Calculated properties

[r2SCAN+D3(BJ)] NbVO5 (Pnma), iridium atom occupying a niobium lattice site, 1 in 4 (remark: doubtful: it includes the strain energy of another functional's geometry): ΔE_sub = 8.3 eV
[PBEsol] L12 Pt3Sn (Pm-3m), Al substituting for Sn, 1 in 8: ΔE_sub = -1.3 eV
[PET-OMat-S+D3(BJ) (machine-learned potential)] Sn3Ge8Si (Cm), As substituting for Ge (site 8 of 8), 1 in 24: ΔE_sub = 0.2 eV
[optB86b-vdW] WNi4 (C2/m), platinum atom occupying a nickel lattice site, 1 in 24 (remark: doubtful: it includes the strain energy of another functional's geometry): ΔE_sub = -0.2 eV
[PBEsol] Hf4Co7Ge6 (Im-3m), zirconium atom occupying a hafnium lattice site, 1 in 8: ΔE_sub = -0.1 eV
[rSCAN] FeSi (Pm-3m), Ge substituting for Fe, 1 in 16 (remark: doubtful: it includes the strain energy of another functional's geometry): ΔE_sub = 5.4 eV
[r2SCAN] BaNi4O8 (R-3m), beryllium atom occupying an oxygen lattice site (site 1 of 2), 1 in 16 (remark: doubtful: a label or description may not fit the structure that was computed): ΔE_sub = -1.1 eV
[HSE06] Ca8BiSb5 (I-4), indium atom occupying an antimony lattice site (site 1 of 2), 1 in 10 (remark: doubtful: it includes the strain energy of another functional's geometry): ΔE_sub = 0.6 eV